DFT results

Calculations on MnFe2HfO6 in R3 with r2SCAN+U yield a ΔH_f of -2.38 eV/atom.
With GGA-PBE, we obtain for DySCl in R-3m a ΔH_f of -2.11 eV/atom.